Calculated properties

1. tetragonal TbFe2Si2 (001) in I4/mmm, No. 139, terminated by Tb over Si: r2SCAN work function 2.6 eV
2. triclinic ScZr9O20 (012) in P1, No. 1, terminated by ScZr4O10 over Zr5O10: r2SCAN work function 5.7 eV